Calculated properties

Fe5CoRh2 (space group I4/mmm, No. 139) by PBEsol -> bulk modulus 214 GPa
ZrPtCuAl (space group F-43m, No. 216) by PBEsol -> bulk modulus 169 GPa
HfMoZr4N6 (space group Pm, No. 6) by HSE06 -> bulk modulus 279 GPa
K3H2Cl (space group P-3m1) by r2SCAN -> bulk modulus 15 GPa
MgAgLa4HgSn (space group Pmmm, No. 47) by PBEsol -> bulk modulus 49 GPa
LaYPt4Ni6 (space group Immm, No. 71) by PET-OMat-S (machine-learned potential) -> bulk modulus 152 GPa
Hf5Rh4Cu (space group P4/mmm, No. 123) by PET-MAD-S 1.6 (machine-learned potential) -> bulk modulus 150 GPa
Ti2Ta2Ru3Cu (space group R3m, No. 160) by PBEsol -> bulk modulus 232 GPa
WMo4Ni (space group P-1, No. 2) by EAM (force field) -> bulk modulus 227 GPa
CsRbAgP (space group Ama2, No. 40) by PBEsol -> bulk modulus 21 GPa
IrNi6Cu3Ag2 (space group Immm, No. 71) by PET-OMat-S (machine-learned potential) -> bulk modulus 166 GPa
Fe5Co3Pt2 (space group P4/mmm) by SevenNet-l3i5 (machine-learned potential) -> bulk modulus 109 GPa